Simulation summary

Formula  Symmetry  System  Method  Remark  E_form [eV per atom]  measured
Ta0.5Mo1.5B  I4/mcm  random solid solution  r2SCAN meta-GGA  The cell didn't keep the structure that is given, since the atoms of one kind of site moved 0.20 Å together, so its values are those of a distorted form  -0.41  -
orthorhombic Sc7Si2Te2  Imm2  -  r2SCAN meta-GGA  -  -0.87  -
hexagonal KSnP  P6_3mc  -  r2SCAN+rVV10  -  -0.47  -
rock salt PbSe  -  -  r2SCAN+rVV10  -  -0.67  formation enthalpy = -100 kJ/mol (cubic, 298 K)
Ge0.514Pb0.486Te  Fm-3m  random solid solution  r2SCAN+rVV10  The cell didn't keep the structure that is given, since the atoms of one kind of site moved 0.15 Å together, so its values are those of a distorted form  -0.23  -
monoclinic Mg6SeS5  C2/m  -  r2SCAN meta-GGA  -  -1.63  -
alpha-Mg3N2  -  -  r2SCAN meta-GGA  -  -0.92  formation enthalpy = -461.2 kJ/mol (298 K)
Cu2MgSiSe2S2  Pmn21  random alloy  r2SCAN meta-GGA  -  -0.74  -